{"formula": "the first transition state in the aqueous cleavage of the Si-N bond of Si(OH)3-NH2 (a cluster model of silicon nitride) by OH⁻", "case": "1 further explicit water, etchant at 1 mol/L, associative path; at this point: Si-O forms and H transfer", "xc": "ωB97M-V/SMD//B3LYP-D4", "Si-N Wiberg bond order (bond to the leaving group)": 0.80, "intrinsic atomic orbital charge on the central Si [e]": 1.85, "intrinsic atomic orbital charge on the leaving N [e]": -1.06, "Si-O Wiberg bond order (forming bond)": 0.21}
{"formula": "N-transfer step from adsorbed NHN to the Ru(0001) surface, NHN* → NH* + N*", "xc": "harmonic transition-state theory on optB88-vdW//rev-vdW-DF2", "remark": "the same calculation in rev-vdW-DF2 missed its lab check on barriers", "log10 of the forward rate constant in s⁻¹ (200 °C)": 6.8, "log10 of the forward rate constant in s⁻¹ (300 °C)": 7.9, "log10 of the forward rate constant in s⁻¹ (400 °C)": 8.7, "log10 of the backward rate constant in s⁻¹ (300 °C, per site at unit coverages)": -11.8}